DFT results

According to optB88-vdW on rev-vdW-DF2 geometries, an ordered monolayer of the phosphonic acid C12H11O3P (R-PO(OH)2 → RPO3H* + H*, R = biphenyl-4-yl, H* on a surface anion) on rutile SnO2, clean (110) surface (packing density 2.33 molecules/nm², 1 per supercell) (remark: this kind of calculation missed its lab check; sensitive to the slab's thickness; such changes were mostly too negative; protons moved, so the layer isn't quite the equation's product; may be far off, as the layer closes the slab's gap) has a change in work function after coating, taken as the vacuum-level step with band bending neglected of -0.99 eV. According to DFT (r2SCAN), an O atom (bonded to 1 In and 1 Ga; 3.86 Å from the defect) at interstitial H (charge +1; as a hydroxyl; nearest metals Ga at 2.6 Å, In at 2.7 Å, In at 2.7 Å, Zn at 3.2 Å and Ga at 3.2 Å) in a-InGaZnO (In:Ga:Zn = 2:3:1) (remark: not checked against measurements; a learned potential made the glass; includes a lasting rearrangement of the glass; without the cell's charged background, about 0.2 eV higher per unit of positive charge; with the core hole its sign may differ) has an initial-state ΔBE(O 1s) vs. the O mean in the defect-free film of -1.01 eV and a ΔEB(O 1s, initial state) with respect to the same site in the defect-free cell of -0.01 eV. According to hybrid DFT (HSE06), a substitutional Hg impurity at the Zr site (Hg_{Zr}) in monoclinic ZrO2 (charge -1, spin 1/2, about C1 symmetry, nucleus: O with 3 Zr at 2.05 to 2.16 Å, 2.68 Å from the atom with the most spin) (remark: this charge is never the stable one) has a ¹⁷O hyperfine coupling (Axx + Ayy + Azz)/3 of -3.82 MHz, a ¹⁷O dipolar hyperfine coupling T (A∥ = a_iso + 2T) of -4.30 MHz, a ¹⁷O quadrupolar coupling constant CQ of -0.50 MHz, an asymmetry parameter η of 0.79, a ∫(ρ↑ − ρ↓) dV over the atom's Voronoi cell of 0.024 electrons and a s-projected spin magnetization within the atom's PAW sphere of 0.001 electrons. According to HSE06 (relaxed in HSE06), an O vacancy holding one H in amorphous In-Mg oxide (In:Mg = 5:1) (remark: a learned potential made the glass; not checked against measurements) has a σ over sites of the lowest single-hop barrier for metal-bonded H to hydroxyl, charge +1 of 0.13 eV. According to RPBE on rescaled rev-vdW-DF2 geometries, Mg substituting for one Al atom at a depth of 2.9 Å in Al-terminated NiAl(100) (remark: the same calculation in rev-vdW-DF2 missed its lab check on pure metals; the clean slab may be magnetic) has a substitution energy of Mg for Al relative to bulk Mg and bulk Al of 0.69 eV. According to ωB97X-D3(BJ), the transition state of the gas-phase silylation MoHCp(CO)3 + Si2H6 → Mo(SiH3)Cp(CO)3 + SiH4 (singlet PES) has a distance between the Mo and H atoms of the bond being broken of 1.87 Å, a Mayer bond index of the breaking Mo···H bond of 0.38, a d(Si–Si) of the breaking bond of 2.58 Å, a Mayer bond-order index for the dissociating Si-Si bond of 0.53, a length of the forming Mo–Si bond of 3.32 Å and a Mayer bond index for the forming Mo-Si bond of 0.25. At the LAK on r2SCAN geometries level, an O atom (bonded to 3 Zn; 2.91 Å from the defect) at interstitial H (charge -1; as H on metal; nearest metals Zn at 1.7 Å, Zn at 1.7 Å, Zn at 2.1 Å, Zn at 2.6 Å and In at 3.1 Å) in amorphous In-Zn oxide (In:Zn = 1:5) (remark: such values missed their lab check; a learned potential made the glass; usually not the lowest form at this charge) shows a C_Q(¹⁷O) of 4.24 MHz. According to DFT (r2SCAN), W_Hf near the a-HfO2/a-SiO2 interface (site in the amorphous HfO2 film, 0.3 Å off interface 2, CN = 7 (O)) (remark: one site in one model; includes a wider rearrangement of the stack; not converged with the cell's size; the same calculation in HSE06 missed its lab check) has a disproportionation energy U_eff for 2 D^q → D^(q+1) + D^(q−1), q = -1 of -0.07 eV, a disproportionation energy U_eff for 2 D^q → D^(q+1) + D^(q−1), q = -2 of 0.32 eV and a disproportionation energy U_eff for 2 D^q → D^(q+1) + D^(q−1), q = -3 of 1.11 eV. According to optB88-vdW//rev-vdW-DF2, cyclo[CH(SiI2)CHCHCHCH]* -> (C5H5)* + SiI2* on Si-terminated ZrSi2(021), cell axes c < a < b (remark: not checked against measurements) has a reaction energy relative to isolated adsorbed species, without coadsorbate interactions of -0.47 eV. At the HSE06 on r2SCAN geometries level, an O atom (bonded to 2 In and 1 Zn at 1.89 to 2.15 Å) in amorphous In-Ga-Zn oxide (In:Ga:Zn = 1:2:1) (defect-free, quenched sample 6) (remark: such values missed their lab check; a learned potential made the glass) shows a C_Q(¹⁷O) of 5.98 MHz. At the r2SCAN+rVV10 level, the etch step *Ga + *OH + HF(g) + NH3(g) → *Ga-F + H2O(g) + NH3(g) (HF turning OH into H2O, with NH3 as the proton's relay) on GaN(10-10) surface with one OH on every surface Ga atom and one H on every surface N atom (A_cell = 0.99 nm²) (remark: not checked against measurements) shows a total adsorption energy of the two co-adsorbed reactants (negative for exothermic adsorption) of -1.46 eV, a ΣE(isolated products) − ΣE(isolated reactants) of -0.25 eV, a net energy change from separated reactants to separated products at the best site located of -0.25 eV, an adsorbed product complex energy with respect to the isolated reactants of -1.50 eV and a desorption energy E_des of both gas-phase products of 1.26 eV. According to RPBE ΔSCF on r2SCAN+rVV10 geometries, a Si atom (bonded to 4 O) of intact adsorbed Si(OEt)4 on Cu(111) (clean surface) (adsorbed at an areal density of 0.67/nm²) (remark: its lab check passed, but had no case like this) has a Si 2p3/2 core-level binding energy (CLBE, Fermi-level reference, aligned to one measured peak) of 102.91 eV. According to HSE06 on r2SCAN geometries, an O atom (bonded to 3 Ga at 1.82 to 2.01 Å) in amorphous-phase Ga2O3 (defect-free, melt-quenched sample 7) (remark: such values missed their lab check; a learned potential made the glass) has a C_Q(¹⁷O) of 6.39 MHz. According to hybrid DFT (HSE06), the Pd interstitial (Pd_{i}) in rhombohedral perovskite LaAlO3 (most stable configuration on the diffusion path) (remark: rough, as the host's stress is far from linear; depends on the cell's size; not checked against measurements) has a V_rel (q = +2, EF = VBM) of 21.4 Å³ and a relaxation volume of the defect with charge +2, electron chemical potential at the CBM of 18.5 Å³. At the DFT (r2SCAN) level, a complex of a substitutional Si impurity at the B site and a substitutional Al impurity at the B site (Si_{B}–Al_{B}) in hexagonal BN (expt. lattice, Q = -1) (remark: such values missed their lab check, which had only other elements) shows a B 1s XPS binding energy shift from the pristine host (initial-state approximation, one atom 3.8 Å away from the defect center) of 0.28 eV. At the harmonic transition-state theory on RPBE//rev-vdW-DF2 level, H elimination from adsorbed cyclo[CH(SiH)CHCHCHCH] to adsorbed cyclo[CH(Si)CHCHCHCH] plus adsorbed H on the Si-terminated Mo5Si3(110) surface shows a base-10 logarithm of the forward reaction rate constant in s⁻¹ at 200 °C of 4.9, a base-10 logarithm of the forward reaction rate constant in s⁻¹ at 300 °C of 6.2, a base-10 logarithm of the forward reaction rate constant in s⁻¹ at 400 °C of 7.2 and a base-10 logarithm of the per-site reverse rate constant in s⁻¹ at 300 °C and unit coverages of 4.3.